First-principles data

## monoclinic Mg2Hg2PbGe3As8 in C2
r²SCAN results
enthalpy of mixing ΔH_mix from the I-4 end members MgHgPb2As4 and MgHgGe2As4: 10.88 meV per atom